HSE06+D3 run on InGaS₂Se in Cmc2₁, No. 36, two-dimensional crystal, 3 monolayers (remark: doubtful: the cell may not be fully relaxed) finished: electron affinity = 4.37 eV
r²SCAN run on In₂PbF₄ in I4/mmm, No. 139, two-dimensional crystal, 3 monolayers finished: electron affinity = 3.55 eV